Computed values

Q: What does LDA on r2SCAN+rVV10 geometries give for an isolated slab of 6 cation layers cleaved from bulk brookite TiO₂ parallel to (010) (indexed with a = 9.2 Å, b = 5.4 Å, c = 5.1 Å, coverage of 2 H₂O per 47 Å² on each surface) (remark: not checked against measurements; sensitive to the arrangement of H)?
A: The abs(E_vac(top face) − E_vac(bottom face)) is 0.00 eV.

Q: What does LDA on r2SCAN+rVV10 geometries give for the 8-cation-layer free-standing (100) slab of NaCl-type AlN (Fm-3m) (2×2 slab, coverage of 2 H₂O per 32 Å² on each face) (remark: not checked against measurements; it may have no barrier to the lower form; sensitive to the arrangement of H; only metastable)?
A: The abs(E_vac(top face) − E_vac(bottom face)) is 0.00 eV.

Q: What does LDA on r2SCAN+rVV10 geometries give for a free-standing HfO₂ slab (parent phase: monoclinic P21/c, orientation: (1̄11), cation layers: 6) (after adsorption of 2 H₂O per 44 Å² on each of the two surfaces) (remark: not checked against measurements; sensitive to the arrangement of H)?
A: The abs(E_vac(top face) − E_vac(bottom face)) is 0.00 eV.

Q: What does PBEsol on r2SCAN+rVV10 geometries give for the 10-cation-layer rutile (P42/mnm) GeO₂(001) slab in vacuum (2×2 slab, coverage of 8 H₂O per 78 Å² on each face) (remark: not checked against measurements; sensitive to the arrangement of H)?
A: The abs(E_vac(top face) − E_vac(bottom face)) is 0.00 eV.

Q: What does PBEsol on r2SCAN+rVV10 geometries give for a free-standing (100) film of 8 cation layers cut from tetragonal (P42/nmc) Hf0.5Zr0.5O2 (indexed on a 3.6 × 3.6 × 5.2 Å cell, Hf and Zr in alternate planes, with 5 H2O taken up on each face per 37 Å² cell) (remark: not checked against measurements; it may have no barrier to the lower form; some molecules are loosely bound and turn easily; sensitive to the arrangement of H; only metastable)?
A: The abs(E_vac(top face) − E_vac(bottom face)) is 0.02 eV.

Q: What does r2SCAN+rVV10 give for a free-standing (100) film of 6 cation layers cut from cubic (fluorite, Fm-3m) CeO2 (with 1 HF taken up on each face per 29 Å² cell) (remark: not checked against measurements; sensitive to the arrangement of H)?
A: The abs(E_vac(top face) − E_vac(bottom face)) is 0.00 eV and the Δ(E_vac − E_VBM) relative to the bare film (bulk VBM, mean of the two faces) is 0.06 eV.

Q: What does r2SCAN+rVV10 give for a freestanding (010)-oriented film of θ-phase Al₂O₃ (C2/m, 10 cation layers thick) (indexed with a = 11.8 Å, b = 2.9 Å, c = 5.6 Å, coverage of 3 H₂O per 64 Å² on each surface) (remark: not checked against measurements; sensitive to the arrangement of H)?
A: The abs(E_vac(top face) − E_vac(bottom face)) is 0.00 eV and the Δ(E_vac − E_VBM) relative to the bare film (bulk VBM, mean of the two faces) is -1.10 eV.

Q: What does r2SCAN on r2SCAN+rVV10 geometries give for a substrate-free (100) slab of 6 cation planes cut from body-centered tetragonal ZnO (space group P42/mnm) (indexing cell 5.5 × 5.5 × 3.3 Å, surface cell 2×1, HF coverage per face: 2 per 36 Å²) (remark: not checked against measurements; sensitive to the arrangement of H)?
A: The abs(E_vac(top face) − E_vac(bottom face)) is 0.00 eV.